Calculated properties

Compound	Space group	System	Method	Remark	Result
tetragonal DyB2C2 (100)	P4/mbm, #127	terminated by Dy over B	r2SCAN	-	vacuum work function 2.75 eV
monoclinic Fe2K4O5 (011)	P21/c, #14	terminated by O over K	r²SCAN+U	-	energy of filled surface states above the top of the valence band 0.52 eV; energy of the lowest unoccupied surface state below the CBM 1.84 eV; half the trace of the surface stress tensor (tensile positive) 0.5 N/m
monoclinic C8H4F3N	P21/c, #14	F vacancy defect (Vac_F), site 4e at 0.2 0.61 0.25, in equilibrium with the phases into which the crystal would decompose	r²SCAN+rVV10 with HSE06 band edges	further charges may be stable	formation energy ΔEf with the Fermi level at the center of the bandgap 1.63 eV
orthorhombic Ba3GeO (100)	Pnma, #62	terminated by 2 Ba over Ge, from the bulk band edges	HSE06	-	E_vac − E_VBM 1.65 eV
zinc-blende indium monophosphide	F-43m, #216	P-on-In antisite defect next to a P-on-In antisite defect (P_In–P_In)	HSE06	-	metastable (+2/+1) CTL above the VBM 1.19 eV; metastable (+2/+1) CTL below the CBM 0.17 eV; metastable (+1/0) CTL above the VBM 1.08 eV; metastable (+1/0) CTL below the CBM 0.28 eV; metastable (-1/-2) CTL above the VBM 0.71 eV; metastable (-1/-2) CTL below the CBM 0.64 eV
beta-Ga2O3	C2/m	Ca on Ga's site next to N on O's site	r2SCAN	-	binding energy of the complex (positive means attraction) for Ca_Ga[-1] + N_O[+4] → (Ca_Ga-N_O)[+3] 1.59 eV; binding energy of the complex (positive means attraction) for Ca_Ga[-1] + N_O[0] → (Ca_Ga-N_O)[-1] -0.52 eV; binding energy of the complex (positive means attraction) for Ca_Ga[-1] + N_O[-1] → (Ca_Ga-N_O)[-2] -0.96 eV
cubic Laves phase Ni2La	-	Sn at infinite dilution	r2SCAN	it replaces La	enthalpy of solution at saturation 1.49 eV; volume change ΔV -8.1 Å³ per solute atom; strongest impurity–vacancy binding energy (vacancy on a neighbouring site) 0.60 eV
monoclinic Fe2Y2Si2C (100)	C2/m, #12	terminated by a half layer of Y over C and, on the other side, terminated by a half layer of Y over Si	r2SCAN	-	averaged surface energy E_surf 2.04 J/m2; isotropic part of the mean tensile surface stress 1.1 N/m
triclinic sodium orthoplumbate	P-1, #2	O interstitial (O_i)	r²SCAN with HSE06 band edges	-	no-phonon line energy for electron trapping by the defect in charge state +1 1.48 eV; Franck-Condon shift dFC for capture of an electron by a center of charge +1 1.42 eV
clinopyroxene CoSrGe2O6 (010)	-	terminated by 2 O over Sr, from the bulk band edges	r²SCAN+U	-	E_vac − E_VBM 6.33 eV
wurtzite gallium mononitride	P63mc, #186	Zn on the Ga site next to C on the Ga site (Zn_Ga–C_Ga)	r2SCAN	-	(+1/0) CTL above the VBM 0.46 eV
LaC6N9	Cmcm	(021) surface, ending in N over 2 C, 2 N, N and 2 C	r2SCAN	-	calculated surface gap 3.65 eV